{"formula": "HBr/Si(100) at a coverage of 5.1 HBr per nm² (starting from the clean p(2×2) buckled-dimer surface)", "case": "recoil ejection of SiHBr from the surface, SiHBr recoiling as a unit along the outward normal, bound to the surface by 2 Si–Si bonds, its Si initially 2.12 Å below the uppermost atom, 1.18 nm² supercell at 0 K", "xc": "RPBE on r2SCAN geometries", "remark": "the same calculation in r2SCAN missed its lab check on differences between elements' cohesive energies", "frozen-atom removal energy (to take neutral SiHBr far away with every atom frozen) [eV]": 3.37}
{"formula": "initially adsorbate-free W(110) slab with H added at an areal density of 1.2 nm⁻²", "case": "recoil ejection of W from the surface, surface-normal outward recoil, W with 10 W-W / 1 W-H bonds to the surface, 1.10 Å below the topmost atom, lateral cell 0.85 nm², 0 K", "xc": "r2SCAN+rVV10 on r2SCAN geometries", "remark": "the same calculation in r2SCAN missed its lab check on differences between elements' cohesive energies; the free atom's calculated spin isn't the real one's", "frozen-atom removal energy (to take neutral W far away with every atom frozen) [eV]": 10.43}